1. CaAlInO4 (P21/m): r²SCAN mean separation ⟨d⟩ between aluminum and its 6 closest neighbors 1.948 Å, mean separation ⟨d⟩ between indium and its 6 closest neighbors 2.154 Å